First-principles data

amorphous Si3N4 with 4.3 NH2 and 4.3 NH per nm², reaction [C4H10O3Si]H* + MoO2Cl2 → [C4H10O3Si]MoO2Cl* + HCl at a full inhibitor layer of butyltrihydroxysilane (bound by Si(nBu)(OH)3 + NH2* → SiC4H11O3* + NH3; 3.4 per nm²), less one molecule per cell,, 1.16 nm² cell, gas at 10 Pa; transition-state theory on optB88-vdW//r2SCAN+rVV10 (remark: not checked against measurements; its edge-sharing tetrahedra may be unusually reactive; one patch of a glass that a learned potential made; the reference layer relaxed to a lower form; the slab has a lower form; with estimated vibrations); log10 of the rate constant from the adsorbed state in s⁻¹ at 400 °C 5.1
clean (0001) surface of ruthenium, reaction Hf(NMe2)4 → Hf(NMe2)3* + NMe2* (Hf(NMe2)4 = tetrakis(dimethylamido)hafnium) at a full inhibitor layer of butanethiol (bound by BuSH → C4H9S* + ½ H2; 5.7 per nm²), less one molecule per cell,, lateral cell area 1.57 nm², under 10 Pa of gas; transition-state theory on rev-vdW-DF2//r2SCAN+rVV10 (remark: not checked against measurements; from a constrained structure, not a true saddle; with estimated vibrations); log10 of the rate constant from the adsorbed state in s⁻¹ at 250 °C -42.6
amorphous Al₂O₃ with 7.2×10¹⁴ OH/cm², reaction O-[C3H9Si]* + Mo(NtBu)2(NMe2)2 → O-Mo(NtBu)2(NMe2)* + [C3H9Si]NMe2 (Mo(NtBu)2(NMe2)2 = bis(tert-butylimido)bis(dimethylamido)molybdenum) at a full inhibitor layer of (dimethylamino)trimethylsilane (bound by SiMe3(NMe2) + H* → SiC3H9* + C2H7N; 2.7 per nm²), less one molecule per cell,, lateral cell area 1.11 nm², under 10 Pa of gas; transition-state theory on HSE06-D3(BJ)//r2SCAN+rVV10 (remark: not checked against measurements; crowded by its periodic images; one patch of a glass that a learned potential made; the slab has a lower form; with estimated vibrations); log10 of the rate constant from the adsorbed state in s⁻¹ at 250 °C -7.0
clean (110) surface of tungsten, reaction Hf(NMe2)4 → Hf(NMe2)3* + NMe2* (Hf(NMe2)4 = tetrakis(dimethylamido)hafnium) at a full inhibitor layer of 1-hexyne (bound by BuCCH → C6H9* + ½ H2; 5.4 per nm²), less one molecule per cell,, lateral cell area 1.48 nm², under 10 Pa of gas; transition-state theory on rev-vdW-DF2//r2SCAN+rVV10 (remark: not checked against measurements; from a constrained structure, not a true saddle; with estimated vibrations); log10 of the rate constant from the adsorbed state in s⁻¹ at 250 °C -36.8
amorphous HfO₂ with 6.7×10¹⁴ OH/cm², reaction O-[C3H9Si]* + Hf(MeCp)2Me(OMe) → O-Hf(MeCp)2(OMe)* + [C3H9Si]Me (Hf(MeCp)2Me(OMe) = methoxo(methyl)bis(methylcyclopentadienyl)hafnium) at a full inhibitor layer of (dimethylamino)trimethylsilane (bound by SiMe3(NMe2) + H* → SiC3H9* + C2H7N; 2.5 per nm²), lateral cell area 1.19 nm², under 10 Pa of gas; transition-state theory on ωB97M-V//r2SCAN+rVV10 (remark: not checked against measurements; a higher saddle may lie on the way; a spectator ligand has slipped on or left its metal; an unconfirmed saddle; one patch of a glass that a learned potential made; with estimated vibrations); log10 of the rate constant from the adsorbed state in s⁻¹ at 250 °C -25.3
dried a-SiO₂ with strained, exposed Si sites and 1.4 free OH/nm², reaction Ge2H6 → GeH3* + GeH3* (opening one of the surface's Si-O bonds), lateral cell area 1.45 nm², under 10 Pa of gas; transition-state theory on rev-vdW-DF2//r2SCAN+rVV10 (remark: this method missed its lab check on sticking probabilities; one patch of a glass that a learned potential made; the slab has a lower form; with estimated vibrations); log10 of the rate constant from the adsorbed state in s⁻¹ at 250 °C -0.4
clean (110) surface of molybdenum, reaction Ru(tmm)(CO)3 → Ru(tmm)(CO)2* + CO* (Ru(tmm)(CO)3 = tricarbonyl(trimethylenemethane)ruthenium) at a full inhibitor layer of bis(dimethylamino)dimethylsilane (bound by SiMe2(NMe2)2 → SiC6H17N2* + ½ H2; 2.0 per nm²), lateral cell area 1.54 nm², under 10 Pa of gas; transition-state theory on optB88-vdW//r2SCAN+rVV10 (remark: not checked against measurements; from a constrained structure, not a true saddle; the inhibitors move aside, over an unknown barrier; the rate leaves out the wait in a deeper state, so may be far too fast; the top may be a constrained point on the way into the layer; with estimated vibrations); log10 of the rate constant from the adsorbed state in s⁻¹ at 250 °C 11.7
clean (100)-oriented TiN surface, reaction AlMe2(OiPr) → C5H12AlO* + H* (by C-H scission, with the H going to the surface's N; AlMe2(OiPr) = isopropoxodimethylaluminium), lateral cell area 1.16 nm², under 10 Pa of gas; transition-state theory on rev-vdW-DF2//r2SCAN+rVV10 (remark: this method missed its lab check on sticking probabilities); log10 of the rate constant from the adsorbed state in s⁻¹ at 250 °C -0.1